Calculated properties

With r²SCAN+rVV10, we obtain for NbVO2F6 in Cm a cell volume per atom of 12.3 Å^3/atom.